Cu2V1.5As0.5O7 in No. 15, random solid solution by r2SCAN meta-GGA → average V–O nearest-neighbor distance 1.72 angstrom, average As–O nearest-neighbor distance 1.69 angstrom